amorphous SiO2 of low density, reaction Si-O + H2O → Si-OH + H-O of one molecule with one Si-O bond, at one 1.63 Å bond picked as typical, with the attacked Si bonded to 4 O, and the leaving O to 2 Si at an angle of 136° to the bond by r2SCAN+rVV10 (remark: this method missed its lab check on reaction energies; the glass is a bond-switching model) => E(product) − E(empty glass) − E(free molecule) 0.34 eV
InGaZnO4 in the amorphous state, Zn atom (bonded to 4 O; 2.90 Å from the defect) at interstitial H (charge +1; as a hydroxyl; nearest metals Zn at 2.4 Å, In at 2.7 Å, In at 2.9 Å, Zn at 2.9 Å and In at 2.9 Å) by LAK on r2SCAN geometries (remark: such values missed their lab check; a learned potential made the glass; includes a lasting rearrangement of the glass) => ⁶⁷Zn C_Q 12.8 MHz